According to HISS, interstitial O near the interface of Al2O3 on Al0.25Ga0.75N(0001) (3.8 Å into the amorphous Al2O3 from interface 1, the Ga face, (0001), of Al0.25Ga0.75N against Al2O3, bonded to 2 Al + 1 O at charge 0, bonded to 3 Al at charge -2, Fermi level at the VBM of Al0.25Ga0.75N, against O2 molecules) (remark: one site in one model; not checked against measurements) has a ΔE_f, charge state 0 of 0.44 eV, a ΔE_f, charge state -1 of 2.67 eV and a ΔE_f, charge state -2 of 4.29 eV. At the RPBE//rev-vdW-DF2 level, Mo(NH₃)I₂ on β-Mo₂N(001) with both Mo and N atoms in the terminating layer (remark: the same calculation in rev-vdW-DF2 missed its lab check; some starts fell apart, so it may be short-lived) shows a formation energy taking Mo(s), HI(g), NH₃(g) and H₂(g) as the reference states of -2.64 eV. According to RPBE//rev-vdW-DF2, OH coadsorbed with acac on Mo(321) (acac preadsorbed at 1.8 nm⁻²) (1.67 nm² cell, acac: acetylacetonate) (remark: the same calculation in rev-vdW-DF2 missed its lab check on clean surfaces; the layer has a lower arrangement that the search missed) has an E_f (vs. H₂O(g), H₂(g)) of -1.30 eV. At the RPBE//rev-vdW-DF2 level, Co(CO) adsorbed on Al/Co-terminated CoAl(110) precovered with 5.5 AlCl per nm² (0.91 nm² cell) (remark: the same calculation in rev-vdW-DF2 missed its lab check on clean surfaces) shows a formation energy taking Co(s), CH₄(g), H₂O(g) and H₂(g) as the reference states of 1.56 eV and a change in adsorption energy relative to the clean surface (positive = weaker binding) of -0.55 eV. According to HISS, near-interface N_O in an a-Al₂O₃/a-InGaZnO₄ stack (6.6 Å into the amorphous InGaZnO4 from interface 2, at a site bonded to 2 Ga + 1 In + 1 Zn, Fermi level at the VBM of amorphous InGaZnO4, against N2 molecules and O2 molecules) (remark: one site in one model; not checked against measurements) has a ΔE_f, charge state 0 of 4.99 eV. At the r²SCAN+rVV10//rev-vdW-DF2 level, CH₃CCHC(CH₃)O* on Al/Cu-terminated θ-CuAl₂(101) (remark: the same calculation in rev-vdW-DF2 missed its lab check; the surface itself rearranges) shows a ΔE_f (vs. CH₄(g), H₂O(g), H₂(g)) of 4.64 eV. At the optB88-vdW//rev-vdW-DF2 level, CH₃O adsorbed on the Ir(111) surface precovered with 7.8 × 10^14 CO/cm² (1.03 nm² cell) (remark: the same calculation in rev-vdW-DF2 missed its lab check on clean surfaces; the layer rearranges into a higher form than its reference, and a lower one may exist) shows a ΔE_f (vs. CH₄(g), H₂O(g), H₂(g)) of 1.24 eV and a change in adsorption energy relative to the clean surface (positive = weaker binding) of 0.17 eV. According to r²SCAN+rVV10//rev-vdW-DF2, the rhodium adatom on Rh(211) with preadsorbed oxygen at an areal density of 15.0 O atoms/nm² (1.07 nm² cell) (remark: the same calculation in rev-vdW-DF2 missed its lab check on clean surfaces; the surface itself rearranges; the layer rearranges into a higher form than its reference, and a lower one may exist; the search may have missed a lower arrangement of the layer; the slab's lower magnetic state isn't used) has a formation energy relative to Rh(s) of 0.20 eV and a change in adsorption energy relative to the clean surface (positive = weaker binding) of -0.19 eV.